Calculated properties

[r²SCAN+D3(BJ)] Ta₃MoSe₈ (Cm): density of states within about 0.4 eV of the Fermi level = 0.532 states/eV per atom
[SevenNet-0 (machine-learned potential)] Mg₂CdZn₂O₅ (Cm): bulk modulus = 114 GPa
[PBEsol+D3(BJ)] Cd₃F₂BrCl₃ (Fmm2) (remark: doubtful: the cell and its end members may not have kept one structure): energy of mixing from Cd3F2Br4 and Cd3F2Cl4 in the I4/mmm structure = -2.496 meV/atom
[AM05] cubic SrTiO3 (Pm-3m), neutral Ti vacancy, 35-atom cell, from the pure elements (remark: doubtful: it includes the strain energy of another functional's geometry): formation energy = 15.4 eV
[PBE] In₄Sb₃As (P-43m), neutral antimony vacancy, 32-atom cell: mean outward shift of the defect site's first shell of neighbours = -0.351 Å, largest shift of a host atom = 0.376 Å
[PBEsol] Mg4IBr7, sheet (remark: doubtful: the cell and its end members may not have kept one structure): energy of mixing from MgI2 and MgBr2 as such sheets = 4.437 meV/atom
[PBE] TiSi (Cmmm), (100) surface, 9.0 Å film (remark: doubtful: it includes the strain energy of another functional's geometry): surface energy = 1.5 J/m2
[MACE-MPA-0 (machine-learned potential)] VTiCN(11-20) (R3m), 8.8 Å film: surface energy = 2.4 J/m2
[LDA] beta-HgS (F-43m) (remark: doubtful): shear modulus (Hill average) = 14.54 GPa, Young's modulus (Hill average) = 40.58 GPa, elastic constant C11 = 74.21 GPa, elastic constant C12 = 60.43 GPa, elastic constant C44 = 23.83 GPa, Poisson's ratio (Hill average) = 0.396; vs experiment: C11 = 81.3 GPa (cubic), C12 = 62.2 GPa (cubic), C44 = 26.4 GPa (cubic)
[LDA] Ga₂AlP₃(0 1 0) (Imm2), 11.7 Å film (remark: doubtful: it includes the strain energy of another functional's geometry): surface energy = 1.0 J/m2
[PBEsol] TaNb3AsP3 (Cm): lattice constant a = 11.85 Å, lattice constant b = 3.352 Å, lattice constant c = 6.685 Å, density = 8.179 g/cm³, mean distance to the nearest neighbour = 2.523 Å, β of the conventional cell = 106.4 °
[WC] Ga₂Al₂P₃As(0 1 0) (Cm), 9.8 Å film: electron affinity = 3.9 eV
[MACE-MPA-0 (machine-learned potential)] CaNi2Si2 (I4/mmm): volume = 15 Å³/atom
[LDA] brucite H2MgO2 (P-3m1): calculated smallest direct gap = 4.342 eV
[MACE-MPA-0 (machine-learned potential)] HfZrO4 (Pc), neutral O vacancy (site 4 of 4), 24-atom cell, from the pure elements: formation energy = 6.3 eV
[PBE] Al₂AsSb (P3m1) (remark: without LO-TO splitting): highest zone-center phonon frequency = 344 cm-1